With Boltzmann equation in r2SCAN, we obtain for SrCa2Co3N3 [P4_2/mmc] (remark: without scattering by spins) a r2SCAN anisotropy ratio (max/min) of the lattice thermal conductivity κ_L at room temperature of 5.3, a minimum over directions of the r2SCAN lattice thermal conductivity (LTC) at room temperature of 4.58 W/mK and a BTE-calculated mean phonon thermal conductivity κ_ph at room temperature using the r²SCAN functional of 17.80 W/mK.